[Boltzmann equation in PET-MAD (on a structure that the potential relaxed and DFT didn't)] SrSiS2 (space group P2_1/m, no. 11), temperature: 300: mean free path above which phonons carry half of the heat at 300 K (Boltzmann transport, machine-learned potential) = 34.1 nm
[Boltzmann equation in PET-MAD (on a structure that the potential relaxed and DFT didn't)] SrTeS2 (space group P-421m), temperature: 300: mean free path above which phonons carry half of the heat at 300 K (Boltzmann transport, machine-learned potential) = 5.4 nm
[Boltzmann equation in PET-MAD (on a structure that the potential relaxed and DFT didn't)] ScGaF6 (space group P312), temperature: 300: mean free path above which phonons carry half of the heat at 300 K (Boltzmann transport, machine-learned potential) = 27.1 nm
[Boltzmann equation in PET-OMAD (on a structure that the potential relaxed and DFT didn't)] PtGeS (space group P2_13, no. 198), temperature: 300: mean free path above which phonons carry half of the heat at 300 K (Boltzmann transport, machine-learned potential) = 166.0 nm